{"formula": "SrCu2O2", "sg": "I41/amd", "case": "+1.6% biaxial strain in the (001) plane", "xc": "MACE-MPA-0 (machine-learned potential)", "cell volume per atom [A^3/atom]": 15.4}